[LDA] ordered SnS₁.₂Se₀.₈ (space group C2/m, no. 12), atomically thin sheet, 1-layer slab: conduction band minimum below the vacuum level = 5.45 eV
[LDA] Na₂PtS₂ (space group Immm, no. 71), (010) surface, 6.6 Å thick layer: conduction band minimum below the vacuum level = 3.54 eV
[PBEsol+D3(BJ)] BiSbSeTe2 (space group R3m), sheet, 2 layers (remark: doubtful): conduction band minimum below the vacuum level = 4.46 eV
[rVV10] Bi₂Sb₄S₃Te₆ (space group Cm, no. 8), atomically thin sheet, 1-layer slab: conduction band minimum below the vacuum level = 4.79 eV
[PBEsol] Ca₂RuH₆ (space group Fm-3m, no. 225), (111) surface, 16.4 Å thick layer: conduction band minimum below the vacuum level = 1.64 eV
[r2SCAN+rVV10] Rb₂HOCl (space group P2₁/m, no. 11), (100) surface, 12.5 Å thick layer: conduction band minimum below the vacuum level = 0.66 eV
[r2SCAN] MgTe, (010)-oriented slab, thickness t ≈ 14 Å: conduction band minimum below the vacuum level = 3.07 eV
[PBEsol] Na2CdSiSe4 (space group I-4), (100) surface, 13.4 Å film: conduction band minimum below the vacuum level = 3.70 eV
[HLE17] Sb₆S₄Se₂Te₃ (space group Cm, no. 8), atomically thin sheet, 2 monolayers (remark: doubtful): conduction band minimum below the vacuum level = 5.35 eV
[HSE06+D3] GaSF (space group Pnnm, no. 58), atomically thin sheet, 3 monolayers: conduction band minimum below the vacuum level = 4.59 eV
[r2SCAN] ordered Sr₀.₅Ca₀.₅O₂ (space group C2/m, no. 12), (010) surface, 7.1 Å thick layer: conduction band minimum below the vacuum level = 1.24 eV
[HSE06] LaScNiS₃ (space group P2₁/m, no. 11), (010) surface, 9.3 Å thick layer: conduction band minimum below the vacuum level = 4.13 eV